Q: What does r²SCAN on HSE06 geometries give for an interstitial Au atom in wurtzite GaN (space group P6₃mc) (charge 0, spin 1/2, about C1 symmetry, nucleus: Ga with 4 N at 1.93 to 1.95 Å, 4.92 Å from the atom with the most spin)?
A: The C_Q(⁶⁹Ga) is 2.74 MHz and the spin-up minus spin-down electron count in the atom's Voronoi cell is 0.011 electrons.

Q: What does r²SCAN on HSE06 geometries give for Ir incorporated on the Ga sublattice in beta-Ga₂O₃ (space group C2/m) (charge +1, spin 1/2, on the Ga site with 6 O at a mean 2.00 Å, about Cs symmetry, nucleus: Ga with 6 O at 1.91 to 2.14 Å, 3.13 Å from the atom with the most spin, mean of 2 alike)?
A: The C_Q(⁶⁹Ga) is 10.6 MHz and the spin-up minus spin-down electron count in the atom's Voronoi cell is 0.002 electrons.